Formula; Space group; Case; Theory; Remark; ΔE_sub [eV]
hexagonal Br2 F12 Pb7; P-6; Bi substitutional on Pb (Bi_Pb) (4-fold site), 1 in 14; r²SCAN; doubtful: the cell's symmetry or starting geometry may have kept it from a lower structure; 2.28